Simulation summary

GGA-PBEsol predicts that Ba$_2$SrB$_2$O$_6$ (space group R$\bar{3}$m, No. 166) has a total (electronic + ionic) dielectric constant of 12.2. r²SCAN+D3(BJ) predicts that MgZn$_4$STe$_4$ (space group I$\bar{4}$, No. 82) has a total (electronic + ionic) dielectric constant of 9.6. r²SCAN predicts that Ba$_3$SrO$_8$ (space group Imm2, No. 44) has a total (electronic + ionic) dielectric constant of 7.6. When SrGa2O4 (P21/c) is measured, the static permittivity is 9.2 (ceramic, microwave frequency, sintered at 1275 C). r²SCAN predicts that SrGa2O4 (space group Fd-3m) has a total (electronic + ionic) dielectric constant of 12.4. r²SCAN gives Na$_2$PbI$_4$ (space group Cmmm, No. 65) a total (electronic + ionic) dielectric constant of 10.3. r²SCAN gives CuInGeS$_4$ (space group I$\bar{4}$, No. 82) a total (electronic + ionic) dielectric constant of 9.5. GGA-PBEsol gives RbCa$_2$TaO$_5$ (space group Immm, No. 71) a total (electronic + ionic) dielectric constant of 23.2. GGA-PBEsol gives KNaYScS$_4$ (space group P2/m, No. 10) a total (electronic + ionic) dielectric constant of 17.3.